First-principles data

PBEsol gives Au substituting for Mn in Heusler MnCo2Si (Fm-3m) (1 in 8) a substitution energy of 2.24 eV. PBEsol gives Hf substituting for Y in YIr2Si2 (Cmme) (1 in 6) a substitution energy of 1.06 eV.